We ran PBEsol on Co$_3$Fe$_2$Si$_3$ [No. 38] and found that its mean distance from Co to its 8 nearest neighbours is 2.407 Å.
We ran r2SCAN on Co$_2$IrMo$_2$Si$_4$ [No. 8] and found that its mean distance from Co to its 8 nearest neighbours is 2.380 Å and its mean distance from Ir to its 8 nearest neighbours is 2.487 Å.